First-principles data

DFT-r2SCAN predicts that LaAgO<sub>2</sub> in P6<sub>3</sub>/mmc has an energy of formation of -2.37 eV per atom.
DFT (LDA) gives Ga2AlInP4 in Amm2 (remark: doubtful: it includes the strain energy of another functional's geometry) an energy of formation of -0.38 eV per atom.
DFT-PBEsol predicts that Hf<sub>2</sub>VCN<sub>2</sub> in Imm2 (remark: not the ground state; doubtful) has an energy of formation of -1.34 eV per atom.
DFT-PBEsol predicts that Ba<sub>4</sub>Zn<sub>2</sub>AsP<sub>3</sub> in Cm has an energy of formation of -0.95 eV per atom.